Computed values

Q: What does vdW-DF3-opt2 give for calcium iridium lithium silicide (Ca2Ir4LiSi3) in P-4m2, no. 115?
A: The N(E) within ~0.2 eV of EF is 0.342 states/eV per atom.